Simulation summary

ordered Sr<sub>0.5</sub>Ca<sub>0.5</sub>TiO<sub>3</sub> in Imm2, orthorhombic was studied in rigid-ion Morse (force field) (remark: doubtful: the cell and its end members may not have kept one structure), where its energy of mixing from CaTiO3 and SrTiO3 in the Imma structure equals 14.14 meV/atom.